* freestanding Hf0.5Zr0.5O2 membrane with (011) faces and 8 cation layers, derived from the monoclinic P21/c polymorph, Hf and Zr ordered in alternating planes, 3 × (O → 2 F) per face per 38 Å² surface cell: r²SCAN+rVV10 (remark: not checked against measurements) mean bond length of F bound to 2 cations (inside the film) 2.19 Å, mean Bader charge of F bound to 2 cations (inside the film) -0.81 e
* polar o-phase (Pca21) ZrO2 (101) film with 8 layers of metal ions and vacuum on both sides, P along c, 2 F⁻ adsorbed on the P+ surface and 2 F substituting for O on the P− surface per 37 Å²: r²SCAN+rVV10 (remark: not checked against measurements) average bond length of 2-fold coordinated F at the negative polar surface 2.22 Å, mean atoms-in-molecules (AIM) charge per F atom bonded to 2 cations at the negative (P−) polar face -0.79 e, average bond length of 3-fold coordinated O at the negative polar surface 2.16 Å, mean atoms-in-molecules (AIM) charge per O atom bonded to 3 cations at the negative (P−) polar face -1.30 e
* polar o-phase (Pca21) HfO2 (001) film with 3 layers of metal ions and vacuum on both sides, P along c, 1 F⁻ adsorbed on the P+ surface and 1 F substituting for O on the P− surface per 26 Å²: r²SCAN+rVV10 (remark: not checked against measurements) average bond length of 2-fold coordinated F at the negative polar surface 2.13 Å, mean atoms-in-molecules (AIM) charge per F atom bonded to 2 cations at the negative (P−) polar face -0.76 e, average bond length of 2-fold coordinated O at the negative polar surface 1.98 Å, mean atoms-in-molecules (AIM) charge per O atom bonded to 2 cations at the negative (P−) polar face -1.20 e, average bond length of 3-fold coordinated O at the negative polar surface 2.16 Å, mean atoms-in-molecules (AIM) charge per O atom bonded to 3 cations at the negative (P−) polar face -1.34 e